Computed values

At the r2SCAN level, GaCu₄Pt₅ [No. 123] shows an E_form of -0.3 eV/atom. At the r2SCAN level, CoBaAs₂ [No. 42] shows an E_form of -0.7 eV/atom. At the r2SCAN level, RhNiSi [No. 62] shows an E_form of -0.7 eV/atom. According to r²SCAN+rVV10, Hg₃Rb₂Te₂ [No. 12] has an E_form of -0.6 eV/atom. According to r2SCAN, SnIn₄Ag₃Ba₂ [No. 115] has an E_form of -0.4 eV/atom. At the r²SCAN+rVV10 level, CrGaTe₃ [No. 62] shows an E_form of -0.4 eV/atom. According to r2SCAN, Na3AuO [Pm-3m] has an E_form of -0.9 eV/atom. According to r2SCAN, LaRu2Al2B [P4/mmm] has an E_form of -0.7 eV/atom. At the r²SCAN+U level, Ba2YCu2InO7 [P4/mmm] shows an E_form of -2.3 eV/atom. At the r²SCAN+rVV10 level, SnCs₂Te₂Se [No. 12] shows an E_form of -1.0 eV/atom. According to r2SCAN, NbSeBr [R3m] has an E_form of -1.1 eV/atom. According to r²SCAN+rVV10, CaMgBi2 [P4/nmm] has an E_form of -0.6 eV/atom. At the r2SCAN level, Au₂PtY [No. 119] shows an E_form of -0.8 eV/atom. According to r2SCAN, Fr2GeF6 [P-3m1] has an E_form of -3.0 eV/atom. According to r2SCAN, Ag₄CaGe₂ [No. 65] has an E_form of -0.2 eV/atom. At the r²SCAN+rVV10 level, LaK₂SbTe₄ [No. 10] shows an E_form of -1.2 eV/atom. According to r2SCAN, Rh₃Ba₅ [No. 193] has an E_form of -0.2 eV/atom. According to r2SCAN, Y₈As₄S₃ [No. 12] has an E_form of -1.9 eV/atom. According to r2SCAN, Ga₃LaGe [No. 63] has an E_form of -0.4 eV/atom. According to r2SCAN, Rh₃LaBP [No. 63] has an E_form of -0.9 eV/atom. According to r2SCAN, Sn₄AuBa [No. 63] has an E_form of -0.3 eV/atom. According to r2SCAN, TlK₂F₅ [No. 62] has an E_form of -2.6 eV/atom. At the r2SCAN level, La₂SrH₈ [No. 71] shows an E_form of -0.7 eV/atom. At the r²SCAN+U+rVV10 level, GeV₂I₆ [No. 12] shows an E_form of -0.6 eV/atom.